Simulation summary

rev-vdW-DF2 predicts that a parallel bilayer of MgBr2 on SnSe2 in AbC CaB stacking (sites lettered from the bottom, anions in capitals, strained to a common lattice) (remark: not checked against measurements) has a Δφ (electrostatic potential in vacuum, above minus below) of 70.6 mV.
optB86b-vdW predicts that a bilayer of boron phosphide on WSSe (S-W-Se from the bottom) in AbA Cb stacking (bottom-up stacking notation, uppercase anions, strained into a commensurate 1×1 cell) (remark: not checked against measurements) has a Δφ (electrostatic potential in vacuum, above minus below) of 871.8 mV, a rigid-layer shear mode frequency of 27.4 cm-1 and an out-of-plane rigid-layer mode frequency of 55.2 cm-1.
HSE06-D3(BJ) on r2SCAN+rVV10 geometries predicts that parallel CdI$_2$-type ZnCl$_2$-on-PtS$_2$ bilayer, AbC AbC stacked (bottom-up stacking notation, uppercase anions, strained into a commensurate 1×1 cell) (remark: not checked against measurements) has a Δφ (electrostatic potential in vacuum, above minus below) of 152.3 mV.
HSE06-D3(BJ) on r2SCAN+rVV10 geometries gives a bilayer of GaSe-type GaInSe2 (Se-Ga-In-Se from the bottom) in AbbA AbbA stacking (anion positions in capital letters, lowest atomic plane first) (remark: not checked against measurements) a Δφ (electrostatic potential in vacuum, above minus below) of -468.2 mV.